tetragonal rhodium platinum indium boride (Rh₂PtInB) (#123) by OFR2 -> heat of formation -0.4 eV per atom
IrSn2 (Fm-3m) by DFT-PBEsol -> heat of formation -0.3 eV per atom
tetragonal Ta-Au-Al compound Ta₂AuAl (#123) by DFT (LDA) -> heat of formation -0.2 eV per atom
monoclinic calcium hafnium oxide (Ca₂Hf₃O₈) (#12) by SevenNet-l3i5 (machine-learned potential) -> heat of formation -3.4 eV per atom
ScCu2InO4 (P-3m1) by r2SCAN+D3(BJ)-ATM -> heat of formation -2.0 eV per atom
monoclinic ordered LuTa₀.₅Nb₀.₅O₄ (#3) by r2SCAN+D3(BJ) -> heat of formation -3.5 eV per atom
hexagonal YFI₂ (#194) by r2SCAN+D3(BJ) -> heat of formation -2.8 eV per atom
tetragonal Ti-Rh-Al compound TiRh₄Al₃ (#139) by r2SCAN+SOC -> heat of formation -1.1 eV per atom
Rb2Cu2SSe (Amm2) by DFT-PBEsol -> heat of formation -0.7 eV per atom
rhombohedral MgIn₂SiO₆ (#148) by MACE-MPA-0 (machine-learned potential) -> heat of formation -2.2 eV per atom
Ca6S5Se (C2/m) by LAK (remark: doubtful: it includes the strain energy of another functional's geometry) -> heat of formation -2.4 eV per atom
monoclinic TaSnSi₂CGe₃ (#8) by DFT (LDA) (remark: doubtful: it includes the strain energy of another functional's geometry) -> heat of formation 0.4 eV per atom
monoclinic zirconium titanium oxide (Zr₂TiO) (#15) by DFT-PBEsol -> heat of formation -1.4 eV per atom
triclinic barium tin lead oxide (Ba₂Sn₃PbO₆) (#1) by DFT (r2SCAN) -> heat of formation -1.9 eV per atom
orthorhombic Ni-Ag-Sn compound Ni₂AgSn (#63) by DFT (LDA) (remark: doubtful: it includes the strain energy of another functional's geometry) -> heat of formation -0.1 eV per atom
trigonal ordered Ge₀.₆₈₇₅Sn₀.₃₁₂₅ (#156) by DFT (r2SCAN) -> heat of formation 0.1 eV per atom